Simulation summary

AgPd₃Ti₂ (space group P4mm) was studied in r²SCAN, where its D(E) averaged from about 0.2 eV below to about 0.2 eV above E_F equals 0.396 states/eV per atom, its isotropically averaged Drude plasma energy equals 3.885 eV, its basal-plane Drude plasma energy ħω_p equals 4.261 eV, its c-axis unscreened plasma energy equals 2.998 eV, its orientationally averaged ρλ figure of merit equals 17.21 10⁻¹⁶ Ω m² and its basal-plane ρλ equals 14.17 10⁻¹⁶ Ω m². MoW₅ (space group P-3m1) (on the lattice of Ta5Mo) was studied in r²SCAN, where its D(E) averaged from about 0.2 eV below to about 0.2 eV above E_F equals 0.467 states/eV per atom, its isotropically averaged Drude plasma energy equals 6.661 eV, its basal-plane Drude plasma energy ħω_p equals 6.637 eV, its c-axis unscreened plasma energy equals 6.708 eV, its orientationally averaged ρλ figure of merit equals 9.863 10⁻¹⁶ Ω m² and its basal-plane ρλ equals 9.964 10⁻¹⁶ Ω m². Co₂HfIn (space group Fm-3m) was studied in OFR2, where its D(E) averaged from about 0.2 eV below to about 0.2 eV above E_F equals 0.363 states/eV per atom, its average Fermi velocity equals 4.340 10⁵ m/s, its spin polarization around the Fermi energy equals 72.81 % and its largest atomic spin magnetic moment equals 0.692 μ_B. S₃SeWZr (space group P3m1) was studied in rVV10, where its D(E) averaged from about 0.2 eV below to about 0.2 eV above E_F equals 0.305 states/eV per atom, its Hill shear modulus equals 29.88 GPa, its Hill-averaged Young's modulus equals 72.77 GPa, its elastic tensor component C11 equals 134.7 GPa, its elastic tensor component C12 equals 23.71 GPa and its elastic tensor component C13 equals 14.25 GPa. ordered In₀.₂Ga₀.₈P₀.₄Sb₀.₆ (space group R3m) (at 4 GPa) was studied in LDA, where its D(E) averaged from about 0.2 eV below to about 0.2 eV above E_F equals 0.031 states/eV per atom. AuIrTi₄ (space group P4/mmm) was studied in r2SCAN-L, where its D(E) averaged from about 0.2 eV below to about 0.2 eV above E_F equals 0.494 states/eV per atom. Within r2SCAN+rVV10, Se₃SnTe₃Zr₂ (space group Cm) is found to have a D(E) averaged from about 0.2 eV below to about 0.2 eV above E_F of 0.231 states/eV per atom. Within rev-vdW-DF2, Au₃Sc₂Zn (space group P-3m1) is found to have a D(E) averaged from about 0.2 eV below to about 0.2 eV above E_F of 0.574 states/eV per atom. Fe₄PdTi (space group F-43m) was studied in GGA-PBEsol (remark: doubtful), where its D(E) averaged from about 0.2 eV below to about 0.2 eV above E_F equals 1.136 states/eV per atom, its spin polarization around the Fermi energy equals -20.29 %, its Hill shear modulus equals 103.6 GPa, its Hill-averaged Young's modulus equals 260.4 GPa, its elastic tensor component C11 equals 282.8 GPa and its elastic tensor component C12 equals 126.7 GPa. As₂Mo (space group C2/m) (+2.25% shear strain between [001] and [010]) was studied in HISS, where its D(E) averaged from about 0.2 eV below to about 0.2 eV above E_F equals 0.139 states/eV per atom, its strain-induced change in total energy equals 1.733 meV atom⁻¹ and its shear component of the stress tensor equals 1.521 GPa. AuBr₃IKRb (space group Pm) was studied in SOGGA11, where its D(E) averaged from about 0.2 eV below to about 0.2 eV above E_F equals 0.645 states/eV per atom. Within MVS, InMg₂Sc (space group P4/mmm) is found to have a D(E) averaged from about 0.2 eV below to about 0.2 eV above E_F of 0.482 states/eV per atom and an average Fermi velocity of 6.291 10⁵ m/s.